Calculated properties

At the ωB97M-V//PBE0-D3(BJ) level, the gas-phase reaction NbF5(AsH3) → NbF5 + AsH3 (remark: not checked against measurements) shows a ΔG (298 K, 1 bar) of -5 kJ mol⁻¹, a ΔG (500 K, 1 bar) of -34 kJ mol⁻¹ and a ΔG (700 K, 1 bar) of -62 kJ mol⁻¹.

At the ωB97M-V//PBE0-D3(BJ) level, the gas-phase reaction InMe2(OtBu) → InMe2(OH) + Me2C=CH2 (remark: not checked against measurements) shows a ΔG (298 K, 1 bar) of 3 kJ mol⁻¹.